| crystal | symmetry | system | functional | remark | result |
|---|---|---|---|---|---|
| Al7N2As5 | Cm | Cd substituting for Al (site 4 of 4), 1 in 14 | Hartree-Fock | doubtful | cell spin magnetic moment 0.000 Bohr magnetons; maximum local spin moment 0.000 Bohr magnetons |
| Ag2CO3 | P21/m | Ir substituting for Ag, 12.5% Ir | DFT-LDA | doubtful: the moment doesn't fit the electron count, so bands are partly filled on this k-mesh | cell spin magnetic moment 1.499 Bohr magnetons; maximum local spin moment 0.992 Bohr magnetons |
| Co2FeAl | Fm-3m, no. 225 | Pt_Co, sublattice concentration 1/16 | BEEF-vdW | - | cell spin magnetic moment 40.65 Bohr magnetons; maximum local spin moment 2.797 Bohr magnetons |
| Ba2PdSe | R-3m, no. 166 | neutral V_Ba, 28 atoms per supercell | AM05 | doubtful: the moment doesn't fit the electron count, so bands are partly filled on this k-mesh | cell spin magnetic moment 0.641 Bohr magnetons; maximum local spin moment 0.062 Bohr magnetons |
| L12 Ni3Al | - | Sb_Al, sublattice concentration 1/8 | HSE06 hybrid DFT | doubtful | cell spin magnetic moment 10.58 Bohr magnetons |
| chalcopyrite CuInSe2 | I-42d | W substituting for In, 1 in 10 | AM05 | - | cell spin magnetic moment 1.073 Bohr magnetons; maximum local spin moment 0.758 Bohr magnetons |
| RbCu2Br3 | Cmcm, no. 63 | Se_Br (4-fold site), sublattice concentration 1/12 | WC | - | cell spin magnetic moment 0.990 Bohr magnetons; maximum local spin moment 0.200 Bohr magnetons |
| Rb2ZrCl4Br2 | C2/m, no. 12 | In_Zr, sublattice concentration 1/4 | DFT (PBEsol) | doubtful | cell spin magnetic moment 0.455 Bohr magnetons; maximum local spin moment 0.061 Bohr magnetons |